corundum (Al2O3), Ru replacing Al, charge -2, spin 1/2, about C1 symmetry, nucleus: Ru with 6 O at 2.10 to 2.30 Å, part of the defect and with the most spin / DD-PBE0 on HSE06 geometries (remark: this charge is never the stable one) / atomic spin population (Voronoi partitioning) 0.820 electrons
HfO2 (space group #29), complex formed by Zr replacing Hf and Zr replacing Hf, charge -1, spin 1/2, about C1 symmetry, nucleus: Hf with 7 O at 2.06 to 2.23 Å, 3.51 Å from the atom with the most spin / r²SCAN on HSE06 geometries (remark: the electron may be partly the host's own) / atomic spin population (Voronoi partitioning) 0.015 electrons
hexagonal La2O3 (space group #164), Co replacing La, charge +3, spin 5/2, about Cs symmetry, nucleus: Co with 4 O at 1.79 to 1.83 Å, part of the defect and with the most spin / PBEsol on HSE06 geometries (remark: a lower, rearranged state exists; not a gapped ground state in this method) / atomic spin population (Voronoi partitioning) 2.921 electrons
diamond cubic Si, complex formed by a vanadium interstitial defect and Au at a substitutional site, charge -1, spin 3/2, about C3v symmetry, nucleus: Si with 4 Si at 2.32 to 2.43 Å and 1 V at 2.49 Å, 2.49 Å from the atom with the most spin, mean of 3 alike / r²SCAN on HSE06 geometries (remark: sensitive to the k-mesh) / atomic spin population (Voronoi partitioning) 0.080 electrons
C-type Y2O3, complex formed by Hf replacing Y and Al replacing Y, charge 0, spin 1/2, on the Y site with 6 O at a mean 2.28 Å and the Y site with 6 O at a mean 2.28 Å, about C1 symmetry, nucleus: Y with 6 O at 2.26 to 2.35 Å, 3.8 Å from the atom with the most spin / DFT-HSE06 / atomic spin population (Voronoi partitioning) 0.121 electrons / s contribution to the site's PAW-sphere spin magnetisation 0.005 electrons / spin-up minus spin-down p occupation in the atom's PAW sphere 0.019 electrons / d-orbital spin population in the atom's PAW sphere 0.053 electrons / f-orbital spin population in the atom's PAW sphere 0.004 electrons
wurtzite AlN (space group #186), complex formed by Ti replacing Al and S replacing N, charge +1, spin 1/2, about Cs symmetry, nucleus: Al with 4 N at 1.86 to 1.94 Å, 2.76 Å from the atom with the most spin, mean of 2 alike / r²SCAN on HSE06 geometries / atomic spin population (Voronoi partitioning) 0.010 electrons
monoclinic ZrO2 (space group P21/c), Ir on Zr's site, charge +1, spin 1, about C1 symmetry, nucleus: Zr with 7 O at 2.02 to 2.37 Å, 3.43 Å from the atom with the most spin / DD-PBE0 on HSE06 geometries (remark: the ground state is unsure) / atomic spin population (Voronoi partitioning) 0.003 electrons
3C-SiC (space group #216), Mn replacing Si, 3C polytype, charge 0, spin 3/2, about Cs symmetry, nucleus: Si with 4 C at 1.88 to 1.89 Å, 3.08 Å from the atom with the most spin, mean of 2 alike / DD-PBE0 on HSE06 geometries / atomic spin population (Voronoi partitioning) 0.008 electrons
β-Ga2O3 (space group #12), complex formed by Li replacing Ga and Hf replacing Ga, charge +1, spin 1, on the Ga site with 4 O at a mean 1.84 Å and the Ga site with 6 O at a mean 2.00 Å, about C1 symmetry, nucleus: Ga with 4 O at 1.82 to 1.89 Å, 3.55 Å from the atom with the most spin / r²SCAN on HSE06 geometries / atomic spin population (Voronoi partitioning) -0.007 electrons
zincblende SiGe (space group #216), complex formed by P replacing Si and P replacing Ge, an ordered alloy, charge +1, spin 1/2, about C3v symmetry, nucleus: Si with 4 Ge at 2.40 Å, 7.95 Å from the atom with the most spin, mean of 3 alike / DFT-HSE06 / atomic spin population (Voronoi partitioning) 0.014 electrons / s contribution to the site's PAW-sphere spin magnetisation 0.002 electrons / spin-up minus spin-down p occupation in the atom's PAW sphere 0.004 electrons
3C-GaP, Cu replacing Ga, charge 0, spin 1, about C3v symmetry, nucleus: Ga with 4 P at 2.36 to 2.38 Å, 3.81 Å from the atom with the most spin, mean of 6 alike / DD-PBE0 on HSE06 geometries (remark: sensitive to the k-mesh) / atomic spin population (Voronoi partitioning) 0.015 electrons
beta-Si3N4 (space group P63/m), Ir on Si's site, charge -2, spin 1/2, about C1 symmetry, nucleus: Ir with 5 N at 2.01 to 2.43 Å, part of the defect and with the most spin / PBEsol on HSE06 geometries (remark: the ground state is unsure) / atomic spin population (Voronoi partitioning) 0.565 electrons
wurtzite GaN (space group #186), complex formed by Mn replacing Ga and Ge replacing Ga, charge 0, spin 5/2, about C1 symmetry, nucleus: Mn with 4 N at 2.06 to 2.11 Å, part of the defect and with the most spin / DD-PBE0 on HSE06 geometries / atomic spin population (Voronoi partitioning) 4.528 electrons
HfZrO4 (space group #7), complex formed by a vacant O site and W replacing Hf, polar orthorhombic phase, Hf and Zr in alternate (001) planes, charge +3, spin 1/2, on the O site with 2 Hf and 2 Zr at a mean 2.19 Å, about C1 symmetry, nucleus: Zr with 7 O at 2.03 to 2.32 Å, 3.4 Å from the atom with the most spin / r²SCAN on HSE06 geometries / atomic spin population (Voronoi partitioning) 0.012 electrons
Ge-I, complex formed by a Ge vacancy and As at a substitutional site, at the measured lattice, charge 0, spin 1/2, about Cs symmetry, nucleus: Ge with 3 Ge at 2.47 to 2.55 Å, 3.52 Å from the atom with the most spin, mean of 2 alike / DD-PBE0 on HSE06 geometries (remark: probably depends on the cell's size; sensitive to the k-mesh) / atomic spin population (Voronoi partitioning) 0.043 electrons
rutile SnO2, Cr replacing Sn, charge -1, spin 3/2, about D2h symmetry, nucleus: Cr with 6 O at 2.02 to 2.03 Å, part of the defect and with the most spin / PBEsol on HSE06 geometries (remark: not a gapped ground state in this method) / atomic spin population (Voronoi partitioning) 2.569 electrons